{"formula": "the sublimation Ga2(C5H10N)2H4(s) → Ga2(C5H10N)2H4(g) (C5H10N has SMILES C1CC[N-]CC1)", "case": "molecular crystal, space group P21/c, 2 formula units per primitive cell", "xc": "rev-vdW-DF2", "remark": "this method missed its lab check on differences between like compounds; this functional's sublimation energies depend on the pseudopotentials", "static sublimation energy (no vibrations) [kJ/mol]": 102.4, "sublimation enthalpy at 298 K [kJ/mol]": 97.9, "energy to separate the crystal into unrelaxed molecules [kJ/mol]": 103.4, "energy change of a free molecule on relaxing from its shape in the crystal [kJ/mol]": -1.0}
{"formula": "sublimation 1/2 Al2(dmae)2Cl4(s) → AlC4Cl2H10NO(g)", "case": "molecular solid, space group: P21/c, formula units per primitive cell: 2, packing: hypothetical, from the Ga analog", "xc": "rev-vdW-DF2", "remark": "this method missed its lab check on differences between like compounds; this functional's sublimation energies depend on the pseudopotentials", "static sublimation energy (no vibrations) [kJ/mol]": 171.9, "sublimation enthalpy at 298 K [kJ/mol]": 165.3}
{"formula": "solid Ti(C5H12N3)2(C5H5)Cl (C5H12N3 has SMILES CN(C)C(=[N-])N(C)C)", "case": "molecular crystal, space group P21/c, Z = 4 in the primitive cell", "xc": "PBE0-D4//rev-vdW-DF2", "remark": "the same calculation in rev-vdW-DF2 missed its lab check on differences between like compounds", "static sublimation energy (no vibrations) [kJ/mol]": 139.8, "sublimation enthalpy at 298 K (estimated as the static energy minus 2RT) [kJ/mol]": 134.9, "D4 dispersion part of the static sublimation energy [kJ/mol]": 144.9}
{"formula": "solid Zr(C6H6NO)2(NMe2)2 (C6H6NO has SMILES Cc1cccc([O-])n1)", "case": "molecular solid, space group: P-1, formula units per primitive cell: 2, packing: hypothetical, from the Ti analog", "xc": "r2SCAN-D4//rev-vdW-DF2", "remark": "the same calculation in rev-vdW-DF2 missed its lab check on differences between like compounds", "static sublimation energy (no vibrations) [kJ/mol]": 122.4, "sublimation enthalpy at 298 K (estimated as the static energy minus 2RT) [kJ/mol]": 117.4, "D4 dispersion part of the static sublimation energy [kJ/mol]": 78.8}
{"formula": "sublimation reaction 2 HfCl4(s) → Hf2Cl8(g)", "case": "structural motif: chains, space group: P2/c, formula units per primitive cell: 2", "xc": "rev-vdW-DF2", "remark": "this method missed its lab check on differences between like compounds; this functional's sublimation energies depend on the pseudopotentials", "static sublimation energy (no vibrations) [kJ/mol]": 171.3, "sublimation enthalpy at 298 K [kJ/mol]": 166.4}
{"formula": "sublimation of 1/2 W2(O2CCF3)4(s) to WC4F6O4(g)", "case": "molecules joined by long bonds, space group P-1, 1 formula unit per primitive cell, hypothetical packing copied from the Mo analogue", "xc": "r2SCAN+rVV10//rev-vdW-DF2", "remark": "the same calculation in rev-vdW-DF2 missed its lab check on differences between like compounds", "static sublimation energy (no vibrations) [kJ/mol]": 441.4, "sublimation enthalpy at 298 K [kJ/mol]": 433.8}
{"formula": "sublimation reaction 2 ZrCl4(s) → Zr2Cl8(g)", "case": "structural motif: chains, space group: P2/c, formula units per primitive cell: 2", "xc": "r2SCAN-D4//rev-vdW-DF2", "remark": "the same calculation in rev-vdW-DF2 missed its lab check on differences between like compounds", "static sublimation energy (no vibrations) [kJ/mol]": 146.6, "sublimation enthalpy at 298 K [kJ/mol]": 141.8}
{"formula": "sublimation Zn2(C11H17)2(s) → Zn2(C11H17)2(g) (C11H17 has SMILES CCc1c(C)c(C)[c-](C)c1C)", "case": "molecular crystal, space group P-1, Z = 2 in the primitive cell", "xc": "r2SCAN+rVV10//rev-vdW-DF2", "remark": "the same calculation in rev-vdW-DF2 missed its lab check on differences between like compounds", "static sublimation energy (no vibrations) [kJ/mol]": 151.0, "sublimation enthalpy at 298 K (estimated as the static energy minus 2RT) [kJ/mol]": 146.0}
{"formula": "solid Ru(C5H4Me)(CO)2Cl", "case": "molecular crystal, space group P21/c, Z = 4 in the primitive cell", "xc": "r2SCAN-D4//rev-vdW-DF2", "remark": "the same calculation in rev-vdW-DF2 missed its lab check on differences between like compounds", "static sublimation energy (no vibrations) [kJ/mol]": 96.8, "sublimation enthalpy at 298 K [kJ/mol]": 91.6, "D4 dispersion part of the static sublimation energy [kJ/mol]": 44.4}
{"formula": "solid In(Me)3", "case": "molecular crystal, space group R3", "xc": "rev-vdW-DF2", "remark": "this method missed its lab check on differences between like compounds; this functional's sublimation energies depend on the pseudopotentials", "static sublimation energy (no vibrations) [kJ/mol]": 64.7, "sublimation enthalpy at 298 K [kJ/mol]": 56.8, "energy to separate the crystal into unrelaxed molecules [kJ/mol]": 68.7, "energy change of a free molecule on relaxing from its shape in the crystal [kJ/mol]": -4.0}
{"formula": "sublimation Ta2(NEt2)4Cl6(s) → Ta2(NEt2)4Cl6(g)", "case": "molecular crystal, space group P-1, Z = 2 in the primitive cell", "xc": "r2SCAN-D4//rev-vdW-DF2", "remark": "the same calculation in rev-vdW-DF2 missed its lab check on differences between like compounds", "static sublimation energy (no vibrations) [kJ/mol]": 154.5, "sublimation enthalpy at 298 K (estimated as the static energy minus 2RT) [kJ/mol]": 149.6, "D4 dispersion part of the static sublimation energy [kJ/mol]": 98.7}
{"formula": "solid Al(C9H19N)(C3HF6O)3 (C9H19N has SMILES CC1(C)CCCC(C)(C)N1, C3HF6O has SMILES [O-]C(C(F)(F)F)C(F)(F)F)", "case": "molecular solid, space group: P21/c, formula units per primitive cell: 4, packing: hypothetical, from the In analog", "xc": "rev-vdW-DF2", "remark": "this method missed its lab check on differences between like compounds; this functional's sublimation energies depend on the pseudopotentials", "static sublimation energy (no vibrations) [kJ/mol]": 133.4, "sublimation enthalpy at 298 K (estimated as the static energy minus 2RT) [kJ/mol]": 128.4, "energy to separate the crystal into unrelaxed molecules [kJ/mol]": 137.8, "energy change of a free molecule on relaxing from its shape in the crystal [kJ/mol]": -4.4}
{"formula": "solid In(OtBu)3(C2H7N) (C2H7N has SMILES CNC)", "case": "molecular crystal, space group P21/c, 4 formula units per primitive cell, hypothetical packing copied from the Ga analogue, an ordered model of a disordered crystal", "xc": "PBE0-D4//rev-vdW-DF2", "remark": "the same calculation in rev-vdW-DF2 missed its lab check on differences between like compounds; the real compound may be bridged, and far less volatile", "static sublimation energy (no vibrations) [kJ/mol]": 113.7, "sublimation enthalpy at 298 K (estimated as the static energy minus 2RT) [kJ/mol]": 108.7, "D4 dispersion part of the static sublimation energy [kJ/mol]": 105.8}
{"formula": "sublimation Ag2(thd)2(PEt3)2(s) → Ag2(thd)2(PEt3)2(g)", "case": "molecular crystal, space group P-1, Z = 2 in the primitive cell", "xc": "rev-vdW-DF2", "remark": "this method missed its lab check on differences between like compounds; this functional's sublimation energies depend on the pseudopotentials", "static sublimation energy (no vibrations) [kJ/mol]": 202.7, "sublimation enthalpy at 298 K (estimated as the static energy minus 2RT) [kJ/mol]": 197.7, "energy to separate the crystal into unrelaxed molecules [kJ/mol]": 214.8, "energy change of a free molecule on relaxing from its shape in the crystal [kJ/mol]": -12.1}
{"formula": "solid Zn(C9H12N2)(acac)2 (C9H12N2 has SMILES c1cc(N2CCCC2)ccn1)", "case": "molecular crystal, space group Fdd2, 2 formula units per primitive cell", "xc": "r2SCAN-D4//rev-vdW-DF2", "remark": "the same calculation in rev-vdW-DF2 missed its lab check on differences between like compounds", "static sublimation energy (no vibrations) [kJ/mol]": 193.7, "sublimation enthalpy at 298 K (estimated as the static energy minus 2RT) [kJ/mol]": 188.8, "D4 dispersion part of the static sublimation energy [kJ/mol]": 102.7}
{"formula": "the sublimation Y2(C2H12B2N)6(s) → Y2(C2H12B2N)6(g) (C2H12B2N has SMILES [BH3-][N+]([BH3-])(C)C)", "case": "molecular crystal, space group Pna21, 4 formula units per primitive cell", "xc": "r2SCAN+rVV10//rev-vdW-DF2", "remark": "the same calculation in rev-vdW-DF2 missed its lab check on differences between like compounds", "static sublimation energy (no vibrations) [kJ/mol]": 196.5, "sublimation enthalpy at 298 K (estimated as the static energy minus 2RT) [kJ/mol]": 191.5}
{"formula": "solid Ti(C10H11)Cl3 (C10H11 has SMILES c1cc2c([cH-]1)C1CCC2C1)", "case": "molecular crystal, space group Pca21, 4 formula units per primitive cell", "xc": "rev-vdW-DF2", "remark": "this method missed its lab check on differences between like compounds; this functional's sublimation energies depend on the pseudopotentials", "static sublimation energy (no vibrations) [kJ/mol]": 110.8, "sublimation enthalpy at 298 K (estimated as the static energy minus 2RT) [kJ/mol]": 105.8, "energy to separate the crystal into unrelaxed molecules [kJ/mol]": 113.2, "energy change of a free molecule on relaxing from its shape in the crystal [kJ/mol]": -2.4}
{"formula": "solid Ti(C5H10NO2)4 (C5H10NO2 has SMILES CCN(CC)C(=O)[O-])", "case": "molecular crystal, SG P21/c, 4 f.u./primitive cell, disordered structure treated as ordered", "xc": "r2SCAN+rVV10//rev-vdW-DF2", "remark": "the same calculation in rev-vdW-DF2 missed its lab check on differences between like compounds; a free molecule wasn't fully relaxed", "static sublimation energy (no vibrations) [kJ/mol]": 213.0, "sublimation enthalpy at 298 K (estimated as the static energy minus 2RT) [kJ/mol]": 208.0}
{"formula": "solid Ru(C11H18)(cod) (C11H18 has SMILES C=C(CC(C)=C([CH2-])C)[C-](C)C)", "case": "molecular crystal, space group P21/c, 4 formula units per primitive cell", "xc": "rev-vdW-DF2", "remark": "this method missed its lab check on differences between like compounds; this functional's sublimation energies depend on the pseudopotentials", "static sublimation energy (no vibrations) [kJ/mol]": 125.9, "sublimation enthalpy at 298 K (estimated as the static energy minus 2RT) [kJ/mol]": 120.9, "energy to separate the crystal into unrelaxed molecules [kJ/mol]": 126.9, "energy change of a free molecule on relaxing from its shape in the crystal [kJ/mol]": -1.1}
{"formula": "solid Mo(C11H14)(CO)3 (C11H14 has SMILES CC1Cc2ccccc2C1C)", "case": "molecular crystal, space group P212121, 4 formula units per primitive cell, hypothetical packing copied from the Cr analogue", "xc": "PBE0-D4//rev-vdW-DF2", "remark": "the same calculation in rev-vdW-DF2 missed its lab check on differences between like compounds", "static sublimation energy (no vibrations) [kJ/mol]": 108.7, "sublimation enthalpy at 298 K (estimated as the static energy minus 2RT) [kJ/mol]": 103.7, "D4 dispersion part of the static sublimation energy [kJ/mol]": 96.0}
{"formula": "solid Mo(C5H4tBu)2Cl2", "case": "molecular crystal, space group P21", "xc": "PBE0-D4//rev-vdW-DF2", "remark": "the same calculation in rev-vdW-DF2 missed its lab check on differences between like compounds", "static sublimation energy (no vibrations) [kJ/mol]": 147.0, "sublimation enthalpy at 298 K [kJ/mol]": 141.2, "D4 dispersion part of the static sublimation energy [kJ/mol]": 123.8}
{"formula": "solid Co(C6H10O)(C5H5) (C6H10O has SMILES C=CCOCC=C)", "case": "molecular crystal, space group P21/c, Z = 4 in the primitive cell", "xc": "PBE0-D4//rev-vdW-DF2", "remark": "the same calculation in rev-vdW-DF2 missed its lab check on differences between like compounds", "static sublimation energy (no vibrations) [kJ/mol]": 89.4, "sublimation enthalpy at 298 K (estimated as the static energy minus 2RT) [kJ/mol]": 84.5, "D4 dispersion part of the static sublimation energy [kJ/mol]": 90.1}
{"formula": "solid Ti(C16H34N2O2)(OiPr)2 (C16H34N2O2 has SMILES CN(CCN(C)CC([O-])C(C)(C)C)CC([O-])C(C)(C)C)", "case": "molecular crystal, space group P-1, 2 formula units per primitive cell", "xc": "r2SCAN-D4//rev-vdW-DF2", "remark": "the same calculation in rev-vdW-DF2 missed its lab check on differences between like compounds", "static sublimation energy (no vibrations) [kJ/mol]": 119.8, "sublimation enthalpy at 298 K (estimated as the static energy minus 2RT) [kJ/mol]": 114.8, "D4 dispersion part of the static sublimation energy [kJ/mol]": 86.2}
{"formula": "solid C20H28N8Si (SMILES Cc1cc(C)n([Si](n2nc(C)cc2C)(n2nc(C)cc2C)n2nc(C)cc2C)n1)", "case": "molecular crystal, space group P-1, Z = 4 in the primitive cell", "xc": "rev-vdW-DF2", "remark": "this method missed its lab check on differences between like compounds; this functional's sublimation energies depend on the pseudopotentials", "static sublimation energy (no vibrations) [kJ/mol]": 150.1, "sublimation enthalpy at 298 K (estimated as the static energy minus 2RT) [kJ/mol]": 145.2, "energy to separate the crystal into unrelaxed molecules [kJ/mol]": 159.3, "energy change of a free molecule on relaxing from its shape in the crystal [kJ/mol]": -9.2}